Relaxed structures from a DFT study of the gas-phase reaction Ru(tmm)(CO)2 + Si(NH2)(OSiH3)3 → RuH(NHSi(OSiH3)3)(tmm)(CO)2; second reactant: a molecular model of an amino group on oxide, surface modeled: silicon oxynitride, tmm: trimethylenemethane

They can include metastable forms and fragments. Learned potentials proposed many of the starting structures.

A free molecule (6 C, 17 H, 1 N, 5 O, 1 Ru and 4 Si atoms, triplet), relaxed in ωB97X-D3(BJ):
34
pbc="F F F"
Ru -0.762 0.131 1.295
C -0.249 3.253 1.997
H -1.101 3.875 1.714
H 0.761 3.615 1.79
C -0.455 1.973 2.617
C 0.652 1.127 2.894
H 0.599 0.408 3.714
H 1.654 1.458 2.61
C -1.784 1.424 2.757
H -2.612 2.061 2.435
H -2.007 0.845 3.658
C -0.957 1.418 -0.152
O -1.195 2.166 -0.974
C -1.008 -1.306 2.576
O -1.211 -2.166 3.292
H -2.26 -0.226 0.882
N 0.314 -1.139 0.18
H 0.565 -2.038 0.568
Si 0.718 -0.921 -1.45
O 1.597 0.437 -1.662
Si 2.679 1.229 -0.723
H 3.321 0.317 0.258
H 3.718 1.823 -1.6
H 2 2.323 0.02
O 1.564 -2.211 -1.988
Si 1.491 -3.089 -3.374
H 0.108 -3.593 -3.591
H 2.417 -4.239 -3.235
H 1.893 -2.265 -4.542
O -0.594 -0.733 -2.405
Si -2.115 -1.35 -2.385
H -3.063 -0.338 -1.855
H -2.179 -2.572 -1.542
H -2.496 -1.693 -3.777
